First-principles data

PET-MAD-S 1.6 (machine-learned potential) predicts that intermetallic TiAuAl in F-43m, cubic has a lowest optical phonon at the zone centre (negative if imaginary) of 214.3 cm⁻¹, a mean lattice thermal conductivity at 300 K of 16.76 W/(m K) and a mean lattice thermal conductivity at 300 K with a single isotope of each element of 16.92 W/(m K).
r²SCAN gives In4N3As in Pmm2 a lowest optical phonon at the zone centre (negative if imaginary) of 63.13 cm⁻¹.